First-principles data

- tetragonal zinc tetrafluoroberyllate (I-4, no. 82): r²SCAN+rVV10 computed minimum direct energy gap 6.36 eV
- K2P4O11 (P1): r2SCAN meta-GGA ρ 2.34 g cm⁻³, cohesive energy E_c 5.03 eV/atom
- Ba2PbSbO6 (R-3): r2SCAN meta-GGA average volume per atom 16 A^3/atom
- monoclinic iron(II) fluoride (C2/m, no. 12): r²SCAN+U E_f -2.5 eV/atom [experiment: FeF2 (P42/mnm): formation enthalpy -711.6 kJ/mol (298 K)]
- quadruple perovskite CaCu3Fe4O12 (Im-3, no. 204): r2SCAN meta-GGA E_f -1.5 eV/atom
- P2Se2S (Cmc21): vdW-DF3-opt2 E_f 0.0 eV/atom
- hexagonal CaYAu2Si2 (P-6m2, no. 187): r2SCAN meta-GGA average volume per atom 21 A^3/atom
- rhombohedral K5Tl3Gd2O10 (R-3m, no. 166): r2SCAN meta-GGA E_f -1.9 eV/atom
- rhombohedral MnRuBr6 (R-3, no. 148): r²SCAN+U+rVV10 (remark: the magnetic order is undecided) max. atomic moment 4.48 μ_B, magnetization 0.17 T, abs((N_↑ − N_↓)/(N_↑ + N_↓)) at E_F 100 %, ferromagnetic stabilization energy relative to the lowest competing magnetic order 5 meV per magnetic atom
- Ba3Tb2O5I2 (P42/mnm): HSE06 hybrid DFT (remark: 4f levels left out) computed minimum direct energy gap 4.97 eV
- tetragonal Ba3Fe3O7 (P4/mmm, no. 123): r²SCAN+U average volume per atom 16 A^3/atom
- tetragonal NpCo2Ge2 (I4/mmm, no. 139): r2SCAN meta-GGA E_f -0.4 eV/atom